DFT results

1. La3Nb2N5Se2 (I4/mmm): DFT (r2SCAN) electrons per atom (filled shells, N 2p) 4.0, band centre from the valence band top (filled shells, N 2p) -2.95 eV, electrons per atom (filled shells, Se 4p) 4.6, band centre from the valence band top (filled shells, Se 4p) -1.90 eV
2. tetragonal Ni7AsP2 (I4/mmm): DFT (r2SCAN) electrons per atom (filled shells, Ni 3d) 8.9, band centre from the Fermi level (filled shells, Ni 3d) -2.35 eV, electrons per atom (filled shells, As 4s) 1.7, band centre from the Fermi level (filled shells, As 4s) -12.78 eV, electrons per atom (filled shells, As 4p) 3.8, band centre from the Fermi level (filled shells, As 4p) -5.63 eV
3. orthorhombic Sb4S5Cl2 (Pnma): r2SCAN+rVV10 electrons per atom (filled shells, Sb 5s) 1.8, band centre from the valence band top (filled shells, Sb 5s) -8.05 eV, electrons per atom (filled shells, Sb 5p) 2.3, electrons per atom (filled shells, S 3p) 4.6, band centre from the valence band top (filled shells, S 3p) -2.43 eV, electrons per atom (filled shells, Cl 3p) 5.5
4. MnCo3 (P4/mmm): DFT (r2SCAN) electrons per atom (filled shells, Mn 3d) 5.8, band centre from the Fermi level (filled shells, Mn 3d) -2.36 eV, electrons per atom (filled shells, Co 3d) 7.7, band centre from the Fermi level (filled shells, Co 3d) -3.06 eV